With r2SCAN meta-GGA, we obtain for Mg3ZnO4 (Pm-3m) a magnetic moment per atom of 0.0 Bohr magnetons per atom.
Calculations on KNiGe (P4/nmm) with r2SCAN+rVV10 yield a magnetic moment per atom of 0.0 Bohr magnetons per atom.
With r2SCAN meta-GGA, we obtain for Ti7Pt8InSi8 (F-43m) a magnetic moment per atom of 0.0 Bohr magnetons per atom.
Calculations on Zn16TiSi15N32 (P1) with r2SCANh yield a magnetic moment per atom of 0.0 Bohr magnetons per atom.
Calculations on Cs2NaTa2As4O12Cl (Fd-3) with r2SCAN meta-GGA yield a magnetic moment per atom of 0.0 Bohr magnetons per atom.
With r2SCAN meta-GGA, we obtain for Na3Y4AgSe6S2 (R-3m) a magnetic moment per atom of 0.0 Bohr magnetons per atom.
With r2SCAN meta-GGA, we obtain for Tb4Zr2N5 (R-3m) (remark: 4f moments left out) a magnetic moment per atom of 0.0 Bohr magnetons per atom.
With r2SCAN meta-GGA, we obtain for CsTa8Si2Te8 (C222) a magnetic moment per atom of 0.0 Bohr magnetons per atom.
With r2SCAN+rVV10, we obtain for CdZn3Se4 (P-43m) a magnetic moment per atom of 0.0 Bohr magnetons per atom.
Calculations on Sc3Nb3Os8Sn2 (Pm-3m) with r2SCAN+rVV10 yield a magnetic moment per atom of 0.0 Bohr magnetons per atom.
With HSE06 hybrid DFT, we obtain for Ti3O3N2 (Immm) a magnetic moment per atom of 0.0 Bohr magnetons per atom.
With r2SCAN meta-GGA, we obtain for CsMgBi (P4/nmm) a magnetic moment per atom of 0.0 Bohr magnetons per atom.
Calculations on Th3Ir3O11 (Pn-3) with r2SCAN meta-GGA yield a magnetic moment per atom of 0.1 Bohr magnetons per atom.
With r2SCAN+rVV10, we obtain for Ga2S3 (P21) a magnetic moment per atom of 0.0 Bohr magnetons per atom.
Calculations on Ta2CTe2 (P-3c1) with rev-vdW-DF2 yield a magnetic moment per atom of 0.0 Bohr magnetons per atom.
With r2SCAN+rVV10, we obtain for SnSi9 (I-4) a magnetic moment per atom of 0.0 Bohr magnetons per atom.
Calculations on SmNi4Sn2 (I4/mcm) with r2SCAN meta-GGA (remark: 4f moments left out) yield a magnetic moment per atom of 0.0 Bohr magnetons per atom.
Calculations on Be3WN4 (I-42m) with HSE06 hybrid DFT yield a magnetic moment per atom of 0.0 Bohr magnetons per atom.
Calculations on antiperovskite Ca3SnO with r2SCAN meta-GGA yield a magnetic moment per atom of 0.0 Bohr magnetons per atom.
With r2SCAN meta-GGA, we obtain for Zr2Fe (I4/mcm) a magnetic moment per atom of 0.5 Bohr magnetons per atom.
Calculations on Zr6Pb3C4 (P-6m2) with r2SCAN meta-GGA yield a magnetic moment per atom of 0.0 Bohr magnetons per atom.
Calculations on SrEuCu4O8 (I-4m2) with HSE06 hybrid DFT yield a magnetic moment per atom of 0.5 Bohr magnetons per atom.
With r2SCAN meta-GGA, we obtain for RbYTi2O6 (P4/mmm) a magnetic moment per atom of 0.0 Bohr magnetons per atom.
With DFT (PBEsol), we obtain for C15 ZrFe2 (Fd-3m) a magnetic moment per atom of 1.0 Bohr magnetons per atom. In the lab, it shows a saturation moment per atom of 1.03 μB (MgCu2 type).